DFT results

InAlPSb (space group P3m1) by PET-OMat-S (machine-learned potential) → formation energy -0.22 eV per atom
InAl$_2$S$_3$ (space group C2/m) by rVV10 → formation energy -0.85 eV per atom
CrHfAs$_2$ (space group P$\bar{3}$m1) by r2SCAN → formation energy -0.79 eV per atom
YLi5F8 (space group I-4m2), on the lattice of LaLi5F8 by HSE06 → lowest optical phonon at the zone centre (negative if imaginary) -106.2 cm⁻¹
Fe$_4$Ni$_5$ (space group I4/mmm) by PBEsol → density of states within about 0.2 eV of the Fermi level 1.060 states/eV per atom, spin polarisation near the Fermi level -68.08 %, shear modulus (Hill average) 75.32 GPa, Young's modulus (Hill average) 201.9 GPa, elastic constant C11 320.0 GPa, elastic constant C12 127.1 GPa
MnCuGa (space group P6$_3$/mmc) by HSE06 → magnetic moment 1.36 μB per atom
Bi$_2$OS$_2$ (space group P4/nmm), shear strain of +6.75% between the [001] and [100] directions by r²SCAN+D3(BJ) → energy relative to the unstrained cell 4.643 meV/atom, shear stress 1.005 GPa
Y$_2$CuSn (space group P4/mmm) by HSE06 → elastic constant C13 53.70 GPa, elastic constant C33 95.86 GPa, elastic constant C44 45.08 GPa, Poisson's ratio (Hill average) 0.279, longitudinal speed of sound in a polycrystal 4.261 km/s, transverse speed of sound in a polycrystal 2.358 km/s
RbTlSn$_2$Cl$_6$ (space group R3) by PBEsol → electron effective mass 0.76 electron masses
Cd2Zn2S3Se (space group Pmm2) by PET-MAD-S 1.6 (machine-learned potential) → lowest optical phonon at the zone centre (negative if imaginary) 45.53 cm⁻¹, mean lattice thermal conductivity at 300 K 8.347 W/(m K), mean lattice thermal conductivity at 300 K with a single isotope of each element 8.659 W/(m K)
GaZn$_2$Ge (space group R3m) by r2SCAN → calculated band gap 0.00 eV
CsRbPb$_2$I$_6$ (space group Pmn2$_1$) by PBEsol → transverse speed of sound in a polycrystal 1.083 km/s, elastic Debye temperature 102.9 K